Computed values

Mo/o-Hf0.5Zr0.5O2/Mo stack in short circuit ((001)-oriented Pca2_1 film, (110)-oriented metal), 8 cation planes thick, ordered alloy, bcc Mo strained to fit the film, abrupt single-domain model, polarization counted from cubic fluorite, with Nb in place of the metal of the electrode's first plane at its top interface, polarized away from the top interface, at the interface that the polarization points away from; r2SCAN+rVV10 (remark: not checked against measurements); N_contacts/A for O(film)–Nb(electrode) 22.7 per nm²; shortest O(film)–Nb(electrode) distance 2.11 angstrom; mean contact distance d(O_film–Nb_electrode) 2.24 angstrom; N_contacts/A for Zr(film)–Nb(electrode) 15.1 per nm²; shortest Zr(film)–Nb(electrode) distance 3.00 angstrom; mean contact distance d(Zr_film–Nb_electrode) 3.61 angstrom